First-principles data

Compound  Symmetry  Theory  Result
Mg4RhAu  C2/m  r²SCAN  stiffness coefficient c44 61.7 GPa; stiffness coefficient c55 45.7 GPa; stiffness coefficient c66 63.4 GPa; stiffness coefficient c15 -29.2 GPa; stiffness coefficient c25 -5.9 GPa; stiffness coefficient c35 19.3 GPa
InSr2N  Cmcm, #63  r²SCAN+rVV10  stiffness coefficient c44 34.6 GPa; stiffness coefficient c55 22.1 GPa; stiffness coefficient c66 20.5 GPa